Simulation summary

(La, Sc) co-substituted perovskite BaTiO₃ (2 La on Ba sites and 2 Sc on Ti sites per 8 formula units), single stress-free SQS cell, Cm
functional: r2SCAN+rVV10
remark: not checked against measurements
avg. bond distance for Sc: 2.072 Å
shortest Sc–ligand distance: 2.013 Å
effective coordination number of Sc: 5.9
Δr_max(Sc) from the ideal site: 0.07 Å
Δr_max(O) from the ideal site: 0.17 Å